First-principles data

When Fe1 Rb1 Se3 Ta1 (space group P2₁/m) is calculated with r2SCAN meta-GGA, the nearest-neighbour Fe–Se distance is 2.42 angstrom, the nearest-neighbour Ta–Se distance is 2.56 angstrom and the nearest-neighbour Rb–Se distance is 3.36 angstrom.
When Cl9 K3 Mn2 (space group C2/c) is calculated with r2SCAN+U+rVV10, the nearest-neighbour Mn–Cl distance is 2.26 angstrom and the nearest-neighbour K–Cl distance is 3.15 angstrom.
When Cu6 La1 Y2 (space group P6/mmm) is calculated with r2SCAN meta-GGA, the first-neighbor distance r(Cu–Cu) is 2.39 angstrom, the nearest-neighbour Y–Cu distance is 3.04 angstrom and the nearest-neighbour La–Cu distance is 3.08 angstrom.
We ran r2SCAN meta-GGA on Cu1 Mo2 Ni6 (space group P4₂/mnm) and found that its nearest-neighbour Mo–Ni distance is 2.49 angstrom and its nearest-neighbour Ni–Cu distance is 2.50 angstrom.
We ran r2SCAN+rVV10 on Cl6 Cu1 Pb2 (space group P2₁/c) and found that its nearest-neighbour Cu–Cl distance is 2.28 angstrom and its nearest-neighbour Pb–Cl distance is 2.85 angstrom.
When Ir1 Ni4 Zn3 (space group Pmma) is calculated with r2SCAN meta-GGA, the nearest-neighbour Ni–Zn distance is 2.48 angstrom and the nearest-neighbour Ni–Ir distance is 2.54 angstrom.
We ran r2SCAN meta-GGA on TaPd5Ag2 (space group I4/mmm) and found that its first-neighbor distance r(Pd–Pd) is 2.73 angstrom, its nearest-neighbour Ta–Pd distance is 2.73 angstrom and its first-neighbor distance r(Ag–Ag) is 2.83 angstrom.
When Hf2MoZn (space group P4/mmm) is calculated with r2SCAN meta-GGA, the nearest-neighbour Hf–Mo distance is 2.84 angstrom and the nearest-neighbour Hf–Zn distance is 2.90 angstrom.
We ran r2SCAN meta-GGA on Mg2Pt4CuSi3 (space group P-4m2) and found that its nearest-neighbour Pt–Si distance is 2.29 angstrom, its nearest-neighbour Pt–Cu distance is 2.54 angstrom and its nearest-neighbour Mg–Pt distance is 2.83 angstrom.
We ran r2SCAN meta-GGA on Ge1 Ni2 Sc5 (space group I4/mcm) and found that its first-neighbor distance r(Ni–Ni) is 2.55 angstrom, its nearest-neighbour Sc–Ni distance is 2.67 angstrom and its nearest-neighbour Sc–Ge distance is 2.94 angstrom.
We ran r2SCAN meta-GGA on Al10 Ca7 (space group R3̄m) and found that its first-neighbor distance r(Al–Al) is 2.71 angstrom and its nearest-neighbour Ca–Al distance is 3.09 angstrom.
We ran r2SCAN+rVV10 on As1 Bi1 La4 Sb2 (space group P2/m) and found that its nearest-neighbour La–As distance is 3.17 angstrom, its nearest-neighbour La–Sb distance is 3.22 angstrom and its nearest-neighbour La–Bi distance is 3.25 angstrom.
We ran r2SCAN meta-GGA on Li2NpF8 (space group I4/mmm) and found that its nearest-neighbour Np–F distance is 2.11 angstrom and its nearest-neighbour Li–F distance is 2.23 angstrom.
We ran r2SCAN+U on F6 Mo1 Rb2 (space group P3̄m1) and found that its nearest-neighbour Mo–F distance is 1.97 angstrom and its nearest-neighbour Rb–F distance is 2.92 angstrom.
When Ce6IrBr10 (space group P-1) is calculated with r2SCAN+U, the nearest-neighbour Ce–Ir distance is 2.69 angstrom and the nearest-neighbour Ce–Br distance is 2.94 angstrom.
We ran r2SCAN meta-GGA on In2 Sr8 Zn1 (space group C2/m) and found that its nearest-neighbour Sr–In distance is 3.38 angstrom and its nearest-neighbour Sr–Zn distance is 3.43 angstrom.